Calculated properties

With HSE, we obtain for neutral Tlᵢ in CsNaTlBi (space group R3m) (32-atom cell) (remark: doubtful) a net spin moment of the cell of 0.993 μB. Calculations on neutral Cr_Sb in CrMnSb₂O₈ (space group Cmmm) (24-atom cell) with r²SCAN (remark: not the ground state) yield a net spin moment of the cell of 15 μB and a largest spin moment on one atom of 3.038 μB. Calculations on Ti substituting for Sc (site 1 of 2) in Sc2Se3 (space group C2/c) (1 in 12) with r²SCAN+rVV10 yield a net spin moment of the cell of 1 μB and a largest spin moment on one atom of 0.827 μB. Calculations on Mg substituting for Ge in rutile GeO2 (space group P42/mnm) (1 in 8) with r²SCAN (remark: doubtful: the moment doesn't fit the electron count, so bands are partly filled on this k-mesh) yield a net spin moment of the cell of 1.656 μB and a largest spin moment on one atom of 0.206 μB. Calculations on a neutral O vacancy (1-fold site) in RbNbAsO5Cl (space group P4/nmm) (36-atom cell) with r²SCAN yield a net spin moment of the cell of 2 μB. With r²SCAN, we obtain for Ge_Ga in Ga₂S₃ (gallium(III) sulfide) (space group I4₁md) (6.25% Ge) a net spin moment of the cell of 1 μB and a largest spin moment on one atom of 0.198 μB. With r²SCAN+rVV10, we obtain for a neutral O interstitial in LiNiSO4F (space group P-1) (32-atom cell) a net spin moment of the cell of 0.000 μB and a largest spin moment on one atom of 1.731 μB. Calculations on P_O (5-fold site) in perovskite YTiO₃ (space group Pnma) (1 in 24) with vdW-DF2 yield a net spin moment of the cell of 7 μB and a largest spin moment on one atom of 0.836 μB. With BEEF-vdW, we obtain for a neutral Ir vacancy (site 2 of 3) in MoIr2Co (space group Amm2) (32-atom cell) (remark: doubtful) a net spin moment of the cell of 3.576 μB. With GGA-PBEsol, we obtain for Bi_Te in antiperovskite Na₃TeH (1 in 8) a net spin moment of the cell of 1 μB and a largest spin moment on one atom of 0.462 μB. With HSE, we obtain for Au_Si in chalcopyrite magnesium silicon arsenide (6.25% Au) (remark: doubtful) a net spin moment of the cell of 1 μB. With rVV10, we obtain for Ge substituting for W in 2H-WSe2 (space group P63/mmc) (1 in 18) (remark: doubtful: the moment doesn't fit the electron count, so bands are partly filled on this k-mesh) a net spin moment of the cell of 1 μB and a largest spin moment on one atom of 0.108 μB. With r²SCAN, we obtain for Ag substituting for Mg in Cs3MgH5 (space group I4/mcm) (1 in 4) (remark: doubtful: the moment doesn't fit the electron count, so bands are partly filled on this k-mesh) a net spin moment of the cell of 0.891 μB and a largest spin moment on one atom of 0.205 μB. Calculations on C_N (site 2 of 3) in In₄N₃P (space group Pm) (1 in 12) with r²SCAN+D3(BJ)-ATM (remark: doubtful) yield a net spin moment of the cell of 0.185 μB and a largest spin moment on one atom of 0.030 μB. Calculations on Sn_As (site 3 of 3) in Al₆P₂As₃Sb (space group P3m1) (1 in 9) with PBEsol+D3(BJ) (remark: doubtful) yield a net spin moment of the cell of 0.250 μB and a largest spin moment on one atom of 0.074 μB. Calculations on As_Ti in orthorhombic perovskite barium titanate (1 in 6) with vdW-DF-C09 (remark: doubtful) yield a net spin moment of the cell of 0.332 μB and a largest spin moment on one atom of 0.093 μB.